- pristine NiAl(110), surface Ni atom (bonded to 6 Al and 4 Ni, and to O of the adsorbate; 0.2 Å below the adsorbate-free surface's top heavy atom) beside reacted Cr(CO)6 (split into C5CrO5 (on Al and Ni) and CO (on Ni)), coverage 1.08 per nm²: r²SCAN+rVV10 (remark: other products may be lower) shortest Ni–Al bond length 2.37 Å, length of the longest nickel–aluminum bond 2.62 Å, shortest Ni–Ni bond 2.70 Å, d_max(Ni–Ni) 2.98 Å, Ni–O bond length to the adsorbate 2.04 Å
- 1e⁻ reduction of aqueous [NiCl₂(H₂O)₄]⁺: PBE0-D3(BJ)/SMD//B3LYP-D4 with no outer waters and a literature proton hydration energy (remark: the same calculation in ωB97M-V/SMD missed its lab check; the method's mean absolute error on like measurements is 0.38 V; spin-contaminated) standard-state reduction potential referenced to SHE 2.05 V
- gas-phase dissociative ionization e⁻ + AlH(NMe2)2 → AlH(NMe2) + NMe2⁺ + 2 e⁻: PBE0-D3(BJ)//ωB97X-D3(BJ) (remark: not checked against measurements; a ground state's spin is unsure; the ion is taken intact, though it has a lower isomer) thermodynamic threshold energy at 0 K 12.37 eV
- gas-phase reaction Ti(NMe2)3(OiPr) → Ti(NMe2)3 + OiPr: a collision-limit estimate on ωB97M(2)//PBE0-D3(BJ) (remark: not checked against measurements) log10 k∞ (s⁻¹), upper bound, 200 °C -31.2, log10 k∞ (s⁻¹), upper bound, 300 °C -22.3, log10 k∞ (s⁻¹), upper bound, 400 °C -16.1
- amorphous Si3N4 with 4.3 NH2 and 4.3 NH per nm², reaction Ru(C6H6)(chd) → Ru(C6H6)* + chd (Ru(C6H6)(chd) = (benzene)(1,3-cyclohexadiene)ruthenium) at a full inhibitor layer of acetylacetone (enol) (bound by Hacac + NH2* → C5H7O2* + NH3; 3.4 per nm²), less one molecule per cell,, 1.16 nm² cell: r²SCAN+rVV10 (remark: not checked against measurements; from a constrained structure, not a true saddle; its edge-sharing tetrahedra may be unusually reactive; one patch of a glass that a learned potential made; the slab has a lower form; the true top may be higher) transition-state energy referenced to the reactants at infinite separation 2.92 eV, ΔE‡ (from the adsorbed state) 3.61 eV, ΔE‡ shift of the TS level by the inhibitor (inhibited − uninhibited, best site on each) 1.10 eV
- SiHCH₃ adsorbed at the (011) face of PtSi with Si termination (axis convention b < a < c): rev-vdW-DF2 net charge of the adsorbed species by Bader analysis 0.46 e, adsorption-induced work function change at a coverage of one adsorbate per 1.58 nm² -0.27 eV, maximum harmonic vibrational wavenumber of the adsorbate 3033 cm^-1
- InGaZnO₄ (amorphous), O atom (bonded to 2 Ga and 1 Zn; 3.06 Å from the defect) at interstitial H (charge -1; as H on metal; nearest metals Zn at 1.7 Å, Zn at 1.7 Å, In at 2.6 Å, Ga at 3.3 Å and Zn at 3.3 Å): HSE06 on r²SCAN geometries (remark: such values missed their lab check; a learned potential made the glass; usually not the lowest form at this charge) ¹⁷O C_Q 5.26 MHz
- Br-covered Cu(111) at a coverage of 9.1 Br atoms/nm², starting from the clean surface, 0.66 nm² cell: r²SCAN+rVV10 (remark: a rebuilt layer, which a real surface needn't reach) average Bader charge on added Br atoms coordinated to 4 Cu -0.38 e, mean Br-Cu bond distance for added Br coordinated to 4 Cu 2.528 Å
- surface-hydroxylated (0001) α-Al₂O₃ (areal density of bridging OH = 15.3 nm⁻²), Cl atom (bonded to In; accepting an H bond from O; one of 3 alike) of intact adsorbed InCl3, coverage 0.73 per nm²: r²SCAN on r²SCAN+rVV10 geometries net Bader charge of the chlorine atom in the ground state -0.63 e, net Bader charge of the core-ionized chlorine atom, core-hole charge included 0.09 e, core-hole-induced increase in the adsorbate's Bader electron count (overestimates CT) 0.16, range of initial-state Cl 2p3/2 core-level shifts among like atoms (max − min) 0.14 eV
- reaction RuCp2* + O* → Ru(Cp)* + cyclo[CH(O)CHCHCHCH]* on Ru(10-11): rev-vdW-DF2 (remark: this method missed its lab check; the path may rise further; only an estimate, as no saddle converged) transition-state energy relative to the separately adsorbed reactants 1.27 eV
- H_i in a-In-Zn-O (In:Zn = 5:1): DD-PBE0 (remark: a learned potential made the glass; not checked against measurements; some of its traps are shallow in r2SCAN, and may ionise in a larger cell) between-site standard deviation of EOH − E_hydride (charge state -1, OH adjacent to two trapped electrons) 0.38 eV
- pristine Rh(111), surface Rh atom (bonded to 9 Rh, and to F of the adsorbate; level with the adsorbate-free surface's top heavy atom; one of 8 alike) beside reacted NF3 (split into N (on Rh) and 3 × F (on Rh)), coverage 1.01 per nm²: RPBE ΔSCF on r²SCAN+rVV10 geometries (remark: its lab check passed, but had no case like this; other products may be lower) Rh 3d5/2 core-level binding energy (CLBE, Fermi-level reference, aligned to one measured peak) 306.85 eV, Rh 3d5/2 CLS relative to the substrate component -0.37 eV
- MoS₂ (3 layers, stacking AbA/BaB/AbA), sites lettered from the bottom, anions in capitals: r²SCAN+rVV10 (remark: not checked against measurements) share of the CBM partial charge density in layer 2 from the bottom 100 %, share of the CBM partial charge density in layer 3 from the bottom 0.00 %
- SiH₃Br(ads) on Mo(110): optB88-vdW//rev-vdW-DF2 (remark: the same calculation in rev-vdW-DF2 missed its lab check; some starts fell apart, so it may be short-lived) chemisorption or physisorption energy (negative if bound) -2.37 eV, reaction energy to form it from the gases SiH₄, HBr and H₂ -3.13 eV
- bixbyite diindium trioxide (space group Ia3̄), silicon interstitial defect, in the lowest form on its migration path: HSE06 (remark: not checked against measurements) minimum eigenvalue of the elastic dipole tensor P(q = +4), electron chemical potential at the VBM (positive for a defect that expands the host) 24.7 eV, P2 (principal elastic dipole components ordered P1 ≤ P2 ≤ P3, positive = expansive), q = +4, EF = E_VBM 27.2 eV, largest principal value of the elastic dipole tensor in charge state +4 with the Fermi level at the VBM (positive for lattice expansion) 31.9 eV
- the aqueous cleavage of the Zn-O bond of Zn(OH)(H2O)2-OSn(OH)3 (a cluster model of an oxide of In, Ga, Zn or Sn, such as IGZO or ITO) by acid hydrolysis with H3O⁺, 3 further explicit waters, etchant at 1 mol/L, hydrolysis: r²SCAN-D4/SMD//B3LYP-D4 (remark: this method missed its lab check; a structure keeps a stray imaginary mode; includes the metal's uptake of water; the metal may hold too few waters; forms with a further bridge, which can be much lower, were left out) relative Gibbs energy of the pre-reactive complex (25 °C, separated reactants as zero) -128.7 kJ mol⁻¹
- (101) surface of α-cristobalite SiO₂ with a single-silanol density of 4.9 nm⁻², etch step (*O)2GeF2 + HF(g) → (*O)GeF3 + *OH (HF breaking the Ge-O back bond; once the site has reacted with 1 HF; Ge in place of the reacting Si atom), 1.63 nm² cell: HSE06-D3(BJ)//r²SCAN+rVV10 with a ωB97M-V cluster correction (remark: not checked against measurements) energy of adsorption before reaction (negative = favourable) -0.60 eV, energy of the product state with respect to the non-interacting reactants -0.22 eV
- aqueous conversion of [Co(C6H4O2)2]²⁻ (distorted tetrahedral, quartet, ligand bound by 4 phenolic O) to [Co(C6H4O2)2(H2O)]²⁻ (trigonal bipyramidal, quartet, ligand bound by 4 phenolic O), balanced by liquid water; ligand, in any protonation state: catecholate: r²SCAN-D4/SMD//B3LYP-D4 with no outer waters (remark: not checked against measurements) ΔG° at 25 °C 16.7 kJ mol⁻¹
- otherwise clean Si(001)-2×1 with one P atom occupying the closest equivalent top site that is not bonded to the site, reaction Cl* + H* → HCl(g) (recombinative desorption) at neighbouring atoms of two dimers in one row (Si-Cl and Si-H), 2.36 nm² cell: rev-vdW-DF2//r²SCAN+rVV10 (remark: r2SCAN+rVV10 missed its lab check on barriers; a lower path may exist; no saddle was found) forward reaction barrier, Ea,fwd 2.43 eV
- rutile SnO2 (space group P42/mnm), vacancy of O next to a vacancy of O, charge +2, atom: Sn with 4 O at 2.05 to 2.06 Å, 2.1 Å from the defect: r²SCAN ΔSCF (remark: such values missed their lab check, which had only other elements) Sn 3d core-level shift relative to the perfect crystal 0.63 eV, initial-state contribution to the Sn 3d core-level shift relative to the perfect crystal 1.20 eV, final-state term of the Sn 3d CLS (referenced to the defect-free bulk) -0.57 eV
- H-passivated Si₀.₇₅Ge₀.₂₅(001)-2×1, except at the reaction site, pseudomorphic to Si with −1.0% in-plane strain, reaction Si2H6(g) → SiH3* + SiH3* (dissociative adsorption; SiH3 goes to the Si atom and SiH3 to the Ge atom) at the two atoms of one dimer (bare Si and bare Ge), 2.36 nm² cell: RPBE//r²SCAN+rVV10 (remark: not checked against measurements; one random arrangement of the alloy) ΔE_ads before reaction (negative if bound) 0.15 eV, overall reaction energy, from the separated reactants to the product -1.51 eV
- dissociation step *Al(CH₃)₂ClI → *Al(CH₃)ClI + *CH₃ on the Al-terminated (001) facet of theta-phase CuAl₂: harmonic transition-state theory on RPBE//rev-vdW-DF2 log10(k1/s⁻¹), forward step, T = 200 °C 7.5, log10(k1/s⁻¹), forward step, T = 300 °C 8.2, log10(k1/s⁻¹), forward step, T = 400 °C 8.7, log10 kb (s⁻¹ per site, unit coverages) at 300 °C 5.3
- 4H-carborundum, substitutional nickel impurity at the silicon site, in its lowest form at each charge: r2SCAN (remark: not checked against measurements) defect relaxation volume in charge state -2 at EF = E_VBM 4.1 Å³, relaxation volume in charge state -2 with the Fermi level at the conduction band minimum 3.4 Å³, ∂E^f/∂ε_biax, (001) plane, tensile ε > 0, q = -2, EF = VBM 0 meV/%, dE_f/dε (uniaxial stress ∥ [100], tensile ε > 0, q = -2, EF = E_VBM) 0 meV/%
- amorphous In-Ga-Zn oxide (In:Ga:Zn = 4:1:1), In atom (bonded to 6 O; 3.34 Å from the defect) at an O vacancy (charge +2; the missing O was bonded to 3 In and 1 Ga; nearest metals Ga at 1.6 Å, In at 2.1 Å, In at 2.5 Å, In at 2.8 Å and In at 3.3 Å): LAK on r²SCAN geometries (remark: such values missed their lab check, which had only other elements; a learned potential made the glass) ¹¹⁵In NQCC (C_Q) -80 MHz